Within r2SCAN meta-GGA, MgBeSi2P4 in I-4 is found to have a C33 of 138.0 GPa, a C44 of 67.57 GPa, an isotropic Poisson ratio (VRH) of 0.255, a longitudinal acoustic velocity (polycrystalline average) of 8.182 km/s, a polycrystalline shear wave velocity of 4.694 km/s and a Debye temperature ΘD from the average sound velocity of 584.6 K. A neutral As vacancy (site 1 of 4) in In4Al3As4Sb3 in R3m (42-atom cell, from the pure elements) was studied in HSE06 hybrid DFT (remark: doubtful: it includes the strain energy of another functional's geometry), where its formation enthalpy equals 2.8 eV. Within r2SCAN meta-GGA, a neutral Cd-on-S antisite in CdHg2STe2 in C2 (24-atom cell) is found to have an average displacement of first-nearest-neighbor atoms away from the defect site of 0.318 Å and a largest displacement of a host atom of 0.742 Å. Within r2SCAN meta-GGA, Fe substituting for Ru (Fe_Ru) in Ca2LaRuO6 in R-3 (substituted fraction x = 1/4) is found to have a net magnetic moment of the simulation cell (spin only) of 12 μB, a largest on-site spin moment of 2.692 μB and a median optical transition energy of 5.606 eV. Re substituting for Nb (Re_Nb) (site 1 of 2) in NbSe2 in P6_3/mmc (substituted fraction x = 1/12) was studied in r2SCAN+D3(BJ) (remark: doubtful: a reported test of magnetic order or of stability may not show what is said of it), where its mean distance between the dopant and its 6 nearest neighbours equals 2.557 Å. RuSe2 (001) in Pa-3 (slab thickness = 9.0 Å) was studied in r2SCAN meta-GGA, where its conduction band minimum below the vacuum level equals 4.2 eV. Nb substituting for Ti in Ti2Rh in I4/mmm (10% Nb) was studied in r2SCAN meta-GGA, where its length of lattice vector a equals 3.059 Å, its c-axis length equals 9.851 Å, its mean distance between the dopant and its 14 nearest neighbours equals 2.911 Å and its relative change in mean atomic volume equals 1.052 %. Within DFT-LDA, KNa2YBr6 in R3 (remark: doubtful: it includes the strain energy of another functional's geometry) is found to have a formation enthalpy of -2.0 eV per atom.